Calculations on an O atom (neighbours Ga at 1.89 Å (which has 4 O), Zn at 1.98 Å (4 O), Zn at 2.07 Å (4 O), In at 2.24 Å (5 O); 3.23 Å from the defect) at an O vacancy (charge +2; the missing O was bonded to 1 In, 1 Ga and 1 Zn; nearest metals Zn at 2.0 Å, Ga at 2.3 Å, In at 2.5 Å, Ga at 3.1 Å and Ga at 3.3 Å) in amorphous InGaZnO4 (1 eV broadening, energy scale calibrated to ZnO's measured peak) with r2SCAN with half a core hole (remark: not checked against measurements; a learned potential made the glass) yield a peak cross-section of the O K-edge absorption (1st of 3 peaks) of 1.24 Mb, a peak cross-section of the O K-edge absorption (2nd of 3 peaks) of 1.22 Mb and a peak cross-section of the O K-edge absorption (3rd of 3 peaks) of 0.59 Mb.
With ωB97M-V//r2SCAN+rVV10, we obtain for SiH₄/InAs(110), clean surface (intact molecule, surface coverage 0.64 nm^-2) (remark: the same calculation in r2SCAN+rVV10 missed its lab check) an adsorption energy (negative if bound) of -0.37 eV.
Calculations on a single gas-phase pair of neutral Ti and Zr atoms (lowest electronic state found, head-on collision, vs. center-of-mass energy) with scalar-relativistic MP2 (remark: not checked against measurements) yield a distance of closest approach (at 100 eV) of 1.027 Å, a distance of closest approach (at 300 eV) of 0.804 Å, a distance of closest approach (at 1000 eV) of 0.573 Å and a distance of closest approach (at 3000 eV) of 0.3939 Å.
With rev-vdW-DF2, we obtain for Co(CH3CH(CH3)NCHCHNC(CH3)CH3)(iPr-dad) adsorbed on Al/Co-terminated CoAl(110) (iPr-dad: 1,4-diisopropyl-1,4-diazabutadiene) (remark: the program warned about an electronic state) a longest C-C bond length within the adsorbate of 1.53 Å, a longest Co-N bond length within the adsorbate of 1.90 Å and a longest C-N bond length within the adsorbate of 1.50 Å.